At the r2SCAN+rVV10 level, NiSi3P4 (#215) shows a magnetic moment of 0.0 μB/atom.